First-principles data

YCuSSe (Cmm2)
functional: PBEsol
hole mass (harmonic mean over directions): 0.742 m_e
shear modulus (Hill average): 25.70 GPa
Young's modulus (Hill average): 69.06 GPa
Poisson's ratio (Hill average): 0.343
longitudinal speed of sound in a polycrystal: 4.558 km/s

Pb5ZnS3Se3 (R3)
functional: TASK
hole mass (harmonic mean over directions): 0.709 m_e

Ac2NSeI (C2/m)
functional: PBEsol
hole mass (harmonic mean over directions): 1.560 m_e

Ca3GeO5 (P-43m)
functional: BLYP
hole mass (harmonic mean over directions): 2.197 m_e
shear modulus (Hill average): 23.21 GPa
Young's modulus (Hill average): 64.16 GPa
elastic constant C11: 112.3 GPa
elastic constant C12: 79.66 GPa

Ca4MgZnP2As2 (Cm)
functional: r2SCAN+D3(BJ)
hole mass (harmonic mean over directions): 0.517 m_e

MgCd3Zn2Se6 (P3m1)
functional: r²SCAN
hole mass (harmonic mean over directions): 0.394 m_e

SnB2O3Cl2 (P31m)
functional: HSE06
remark: doubtful
hole mass (harmonic mean over directions): 1.143 m_e

BeZn5Se6 (P3m1)
functional: SOGGA
hole mass (harmonic mean over directions): 0.298 m_e

MgHgF4 (P4/mmm)
functional: BLYP
remark: doubtful
hole mass (harmonic mean over directions): 2.658 m_e

HfZr2S2Se4 (P3m1)
functional: r2SCAN+D3(BJ)
hole mass (harmonic mean over directions): 0.291 m_e

RbK4CuSb2 (R-3m)
functional: PBEsol+D4+SOC
hole mass (harmonic mean over directions): 0.755 m_e
shear modulus (Hill average): 5.68 GPa
Young's modulus (Hill average): 15.40 GPa
elastic constant C11: 34.75 GPa
elastic constant C12: 12.82 GPa

RbNaTiO3 (Cmcm)
functional: PBEsol
remark: doubtful
hole mass (harmonic mean over directions): 2.229 m_e

GaAl2BN4 (I-42m)
functional: PBEsol
hole mass (harmonic mean over directions): 0.647 m_e
shear modulus (Hill average): 147.2 GPa
Young's modulus (Hill average): 364.3 GPa
elastic constant C11: 355.6 GPa
elastic constant C12: 167.0 GPa

Mg3ZnTi2O8 (R-3m)
functional: r²SCAN
hole mass (harmonic mean over directions): 1.524 m_e

RbAlBrCl5 (P1)
functional: r²SCAN
remark: doubtful
hole mass (harmonic mean over directions): 6.898 m_e

Ba4SSe3 (Cmmm)
functional: PBEsol
hole mass (harmonic mean over directions): 0.477 m_e
shear modulus (Hill average): 23.52 GPa
Young's modulus (Hill average): 59.39 GPa
Poisson's ratio (Hill average): 0.263
longitudinal speed of sound in a polycrystal: 3.838 km/s